With r²SCAN, we obtain for NaScHfO4 in Pmc21 a density of 6.11 g/cm³, an energy above competing phases of 10 meV/atom and a cohesive energy of 6.66 eV/atom.
Calculations on hexagonal B1 Ca1 Ni4 in P6/mmm with r²SCAN yield a density of 6.48 g/cm³, an energy above competing phases of -6 meV/atom, a cohesive energy of 4.76 eV/atom and a states at Fermi level of 0.52 per eV per atom.
Calculations on trigonal Ca2 H2 S3 in P-3m1 with GGA-PBEsol yield a density of 2.13 g/cm³.
With r²SCAN+rVV10, we obtain for Na3Ca2TaO6 in Fddd a density of 4.70 g/cm³, an energy above competing phases of -17 meV/atom and a cohesive energy of 5.58 eV/atom.
With r²SCAN+rVV10, we obtain for tetragonal Ag6 Te4 Tl1 in I4/mmm a density of 7.99 g/cm³, an energy above competing phases of 33 meV/atom, a cohesive energy of 2.95 eV/atom and a states at Fermi level of 0.29 per eV per atom.
With r²SCAN+rVV10, we obtain for trigonal Li1 O6 Sb1 Te1 in P312 a density of 5.45 g/cm³ and a cohesive energy of 4.17 eV/atom.
With r²SCAN+rVV10, we obtain for trigonal Ce2 H1 N3 in P3m1 (non-spin-polarized) a density of 6.94 g/cm³ and a cohesive energy of 5.54 eV/atom.
Calculations on trigonal Ba2 O6 Rh1 Ta1 in P-3m1 with r²SCAN yield a density of 7.20 g/cm³, an energy above competing phases of 139 meV/atom and a cohesive energy of 6.07 eV/atom.
With r²SCAN, we obtain for NdNiGe in Pnma a density of 8.01 g/cm³, an energy above competing phases of 40 meV/atom and a states at Fermi level of 0.84 per eV per atom.
With r²SCAN, we obtain for tetragonal Cu2 Mg1 Mo2 Ti3 in P4/mmm a density of 6.56 g/cm³, an energy above competing phases of 52 meV/atom, a cohesive energy of 4.42 eV/atom and a states at Fermi level of 0.89 per eV per atom.
Calculations on Na2SnTeO6 in P-31c with r²SCAN yield a density of 4.88 g/cm³, an energy above competing phases of 33 meV/atom and a cohesive energy of 4.12 eV/atom.
Calculations on tetragonal Ga3 Re4 Si5 in P4mm with r²SCAN yield a density of 11.27 g/cm³, an energy above competing phases of 55 meV/atom, a cohesive energy of 5.46 eV/atom and a states at Fermi level of 0.20 per eV per atom.
With r²SCAN+rVV10, we obtain for rhombohedral Ac1 Au1 O2 in R-3m a density of 9.06 g/cm³, an energy above competing phases of 105 meV/atom and a cohesive energy of 5.67 eV/atom.
Calculations on orthorhombic Cu1 I3 Li2 in Imm2 with r²SCAN+rVV10 yield a density of 4.22 g/cm³, an energy above competing phases of 25 meV/atom and a cohesive energy of 2.91 eV/atom.
Calculations on hexagonal ordered W0.25Mo0.75Se2 in P63/mmc with r²SCAN+rVV10 yield a density of 7.39 g/cm³, an energy above competing phases of -1 meV/atom and a cohesive energy of 4.72 eV/atom.
Calculations on tetragonal Ba1 Ge2 Ni2 in I4/mmm with GGA-PBE yield a density of 6.46 g/cm³, an energy above competing phases of 27 meV/atom, a cohesive energy of 4.25 eV/atom and a states at Fermi level of 0.63 per eV per atom.